Relaxed structures from a DFT study of a free-standing 0.44 nm diameter [110] nanowire of RhSi (P213); 8 atoms per repeat

They can include metastable forms, forms that only their symmetry keeps from distorting, and reference structures, such as a clean host or a free molecule. Many lattices were held, and may come from another functional.

A wire (4 Rh and 4 Si atoms, spin-polarized), relaxed in r2SCAN:
8
Lattice="6.6266 0 0 0 15.3 0 0 -7.65 13.2502" pbc="T F F"
Rh 5.398 3.87 5.117
Rh 1.145 2.707 5.272
Si 3.154 3.7 5.481
Si 0.612 4.727 6.321
Si 4.964 3.983 7.321
Si 1.61 2.712 7.477
Rh 2.777 4.724 7.503
Rh 0.221 4.177 8.509
